- triclinic Hg2O16SSm2W3 [P1], (011) face: r²SCAN+rVV10 surface energy 0.5 J/m2
- cubic Bi3In4 [I-43d], (100) face: DFT-r2SCAN (remark: perhaps lowered by a distortion) surface energy 0.4 J/m2